Computed values

Calculations on a sheet of WSTe (Pm) (1 layer) with mTASK yield a conduction band minimum below the vacuum level of 3.31 eV.